Calculated properties

[PBEsol (partly with r²SCAN force constants) + T-matrix and Boltzmann transport] 4H-silicon carbide, substitutional Li impurity at the C site, 4H polytype, C k site, charge state +1, off-site Li resembling an interstitial-vacancy pair, free-carrier scattering neglected, defect concentration 1×10²⁰ cm⁻³, directionally averaged (remark: the same calculation in r2SCAN missed its lab check on dopants that give free carriers; from a small supercell, whose images affect the defect strongly; sensitive to a small gap between the defect's levels): lattice thermal conductivity κL at room temperature in the mass-only approximation for defect scattering = 420 W/m-K